fluorite-type CoSi2 [Fm-3m], point defect Ga(Si), 1 out of 16; revPBE; electronic density of states near the Fermi level (within about 0.4 eV) 0.405 states/eV per atom
S3 Se1 Sn2 [Ima2], point defect As(Se), 1 out of 4; PBE; unit-cell parameter a 7.502 Å; unit-cell edge length b 10.76 Å; lattice constant c 7.466 Å; average of the 3 shortest interatomic distances from the doping site 2.758 Å; atomic volume change ΔΩ/Ω0 -0.534 %